Calculated properties

Within DFT-r2SCAN, SnZnMg2F8 in Cmmm is found to have a strongest infrared line of 162 cm-1, a strongest infrared line's intensity of 827 km/mol, a total infrared intensity of 3869 km/mol and a highest polar longitudinal frequency of 574 cm-1.
Within PBEsol+U, black dioptase (copper metasilicate) in R-3 is found to have a strongest infrared line of 1012 cm-1, a strongest infrared line's intensity of 612 km/mol, a total infrared intensity of 3244 km/mol and a highest polar longitudinal frequency of 1071 cm-1.
Within r2SCAN+U and HSE06, TiFeSbO6 in P42nm is found to have a strongest infrared line of 233 cm-1, a strongest infrared line's intensity of 1798 km/mol, a total infrared intensity of 12360 km/mol and a highest polar longitudinal frequency of 795 cm-1.
SrAu2O4 in I41/a was studied in DFT-r2SCAN, where its strongest infrared line equals 608 cm-1, its strongest infrared line's intensity equals 1111 km/mol, its total infrared intensity equals 2880 km/mol and its highest polar longitudinal frequency equals 674 cm-1.
Within r2SCAN+rVV10 and HSE06, NiNF in P-3m1 is found to have a strongest infrared line of 284 cm-1, a strongest infrared line's intensity of 216 km/mol, a total infrared intensity of 445 km/mol and a highest polar longitudinal frequency of 511 cm-1.
Na2U2SiO8F2 in I41/amd was studied in DFT-r2SCAN, where its strongest infrared line equals 866 cm-1, its strongest infrared line's intensity equals 3573 km/mol, its total infrared intensity equals 9632 km/mol and its highest polar longitudinal frequency equals 1033 cm-1.
Within DFT-r2SCAN, sodium metaborate in R-3c is found to have a strongest infrared line of 1456 cm-1, a strongest infrared line's intensity of 1001 km/mol, a total infrared intensity of 2309 km/mol and a highest polar longitudinal frequency of 1561 cm-1.
monoclinic NaSbS2 in C2/c was studied in DFT-r2SCAN, where its strongest infrared line equals 128 cm-1, its strongest infrared line's intensity equals 533 km/mol, its total infrared intensity equals 1724 km/mol and its highest polar longitudinal frequency equals 342 cm-1.
Ruddlesden-Popper Zr3Ba4S10 in I4/mmm was studied in r2SCAN+rVV10 and r2SCAN, where its strongest infrared line equals 348 cm-1, its strongest infrared line's intensity equals 3366 km/mol, its total infrared intensity equals 18735 km/mol and its highest polar longitudinal frequency equals 432 cm-1.
Rb2Te in P63/mmc was studied in r2SCAN+rVV10 and r2SCAN, where its strongest infrared line equals 59 cm-1, its strongest infrared line's intensity equals 69.0 km/mol, its total infrared intensity equals 188 km/mol and its highest polar longitudinal frequency equals 130 cm-1.
MoWTeSe3 in P-6m2 was studied in r2SCAN+rVV10 and r2SCAN, where its strongest infrared line equals 242 cm-1, its strongest infrared line's intensity equals 138 km/mol, its total infrared intensity equals 228 km/mol and its highest polar longitudinal frequency equals 350 cm-1.
Within r2SCAN and HSE06, Nb2O2F3 in C2/c is found to have a strongest infrared line of 621 cm-1, a strongest infrared line's intensity of 2024 km/mol, a total infrared intensity of 7341 km/mol and a highest polar longitudinal frequency of 788 cm-1.
lithium cuprate in Immm was studied in r2SCAN and HSE06, where its strongest infrared line equals 471 cm-1, its strongest infrared line's intensity equals 988 km/mol, its total infrared intensity equals 2374 km/mol and its highest polar longitudinal frequency equals 716 cm-1.
Within DFT-r2SCAN, Cs2Li2TiO4 in P-1 is found to have a strongest infrared line of 671 cm-1, a strongest infrared line's intensity of 974 km/mol, a total infrared intensity of 4818 km/mol and a highest polar longitudinal frequency of 800 cm-1.
AlTeO3F in P21/c was studied in DFT-r2SCAN, where its strongest infrared line equals 631 cm-1, its strongest infrared line's intensity equals 812 km/mol, its total infrared intensity equals 4522 km/mol and its highest polar longitudinal frequency equals 836 cm-1.
zircon-type ScAsO4 in I41/amd was studied in DFT-r2SCAN, where its strongest infrared line equals 787 cm-1, its strongest infrared line's intensity equals 1840 km/mol, its total infrared intensity equals 5032 km/mol and its highest polar longitudinal frequency equals 951 cm-1.
Within r2SCAN and HSE06, dolerophanite (copper oxysulfate) is found to have a strongest infrared line of 984 cm-1, a strongest infrared line's intensity of 1217 km/mol, a total infrared intensity of 5421 km/mol and a highest polar longitudinal frequency of 1279 cm-1.
Within DFT-r2SCAN, BaZn2(BO3)2 in P-1 is found to have a strongest infrared line of 1288 cm-1, a strongest infrared line's intensity of 2908 km/mol, a total infrared intensity of 7592 km/mol and a highest polar longitudinal frequency of 1413 cm-1.
Within r2SCAN+U and HSE06, SrZnMnP2O8 in P-1 is found to have a strongest infrared line of 1093 cm-1, a strongest infrared line's intensity of 1096 km/mol, a total infrared intensity of 7945 km/mol and a highest polar longitudinal frequency of 1184 cm-1.
Within r2SCAN+U and HSE06, TiInF6 in P-1 is found to have a strongest infrared line of 515 cm-1, a strongest infrared line's intensity of 762 km/mol, a total infrared intensity of 2744 km/mol and a highest polar longitudinal frequency of 664 cm-1.
ε-gallium(II) telluride was studied in r2SCAN+rVV10 and r2SCAN, where its strongest infrared line equals 181 cm-1, its strongest infrared line's intensity equals 141 km/mol, its total infrared intensity equals 201 km/mol and its highest polar longitudinal frequency equals 203 cm-1.
BiScB2O6 in R-3 was studied in DFT-r2SCAN, where its strongest infrared line equals 1206 cm-1, its strongest infrared line's intensity equals 6593 km/mol, its total infrared intensity equals 11805 km/mol and its highest polar longitudinal frequency equals 1354 cm-1.
Ga2Cu2Te3S in C2 was studied in r2SCAN+rVV10 and r2SCAN, where its strongest infrared line equals 309 cm-1, its strongest infrared line's intensity equals 511 km/mol, its total infrared intensity equals 1367 km/mol and its highest polar longitudinal frequency equals 329 cm-1.
Within DFT-r2SCAN, HoKRb2F6 in P21/c is found to have a strongest infrared line of 376 cm-1, a strongest infrared line's intensity of 314 km/mol, a total infrared intensity of 1773 km/mol and a highest polar longitudinal frequency of 441 cm-1.
Within r2SCAN+rVV10 and r2SCAN, indium zinc sulfide in R3m is found to have a strongest infrared line of 238 cm-1, a strongest infrared line's intensity of 339 km/mol, a total infrared intensity of 2333 km/mol and a highest polar longitudinal frequency of 385 cm-1.
indium(II) iodide in Pnna was studied in r2SCAN+rVV10 and r2SCAN, where its strongest infrared line equals 174 cm-1, its strongest infrared line's intensity equals 47.9 km/mol, its total infrared intensity equals 261 km/mol and its highest polar longitudinal frequency equals 198 cm-1.
Within DFT-r2SCAN, Ta2Sr4O9 in P63/m is found to have a strongest infrared line of 651 cm-1, a strongest infrared line's intensity of 3681 km/mol, a total infrared intensity of 11179 km/mol and a highest polar longitudinal frequency of 802 cm-1.
Pt4TiHf2Sb4 in I-42m was studied in DFT-r2SCAN, where its strongest infrared line equals 170 cm-1, its strongest infrared line's intensity equals 573 km/mol, its total infrared intensity equals 1439 km/mol and its highest polar longitudinal frequency equals 261 cm-1.
Ga2ZnSeS3 in P1 was studied in DFT-r2SCAN, where its strongest infrared line equals 320 cm-1, its strongest infrared line's intensity equals 482 km/mol, its total infrared intensity equals 2005 km/mol and its highest polar longitudinal frequency equals 387 cm-1.
CdBeSi2As4 in I-4 was studied in DFT-r2SCAN, where its strongest infrared line equals 440 cm-1, its strongest infrared line's intensity equals 1003 km/mol, its total infrared intensity equals 2195 km/mol and its highest polar longitudinal frequency equals 478 cm-1.
Within r2SCAN+rVV10 and r2SCAN, YBi3S6 in P21/m is found to have a strongest infrared line of 157 cm-1, a strongest infrared line's intensity of 2122 km/mol, a total infrared intensity of 6767 km/mol and a highest polar longitudinal frequency of 320 cm-1.
Mn2(PO4)Cl in Pna21 was studied in r2SCAN+U and HSE06, where its strongest infrared line equals 1018 cm-1, its strongest infrared line's intensity equals 804 km/mol, its total infrared intensity equals 4486 km/mol and its highest polar longitudinal frequency equals 1104 cm-1.